- SrSiAs2O8 [C2/m, no. 12]: r2SCAN G 58.6 GPa, modulus of elasticity in tension 141 GPa, negative ratio of transverse to axial strain 0.21, density ρ 4.34 g cm⁻³, K 70.3 GPa, AU 0.87
- Bi2YTl3S6 [C2/m, no. 12]: r2SCAN+rVV10 G 26.2 GPa, modulus of elasticity in tension 67.0 GPa, negative ratio of transverse to axial strain 0.28, density ρ 6.86 g cm⁻³, K 50.3 GPa, AU 1.2
- Ir2RuNb [P4/mmm, no. 123]: r2SCAN G 186 GPa, modulus of elasticity in tension 467 GPa, negative ratio of transverse to axial strain 0.26, density ρ 16.3 g cm⁻³, K 323 GPa, AU 0.68
- Zr2Te3 [C2/m, no. 12]: r2SCAN+rVV10 G 34.7 GPa, modulus of elasticity in tension 86.1 GPa, negative ratio of transverse to axial strain 0.24, density ρ 6.67 g cm⁻³, K 55.5 GPa, AU 0.98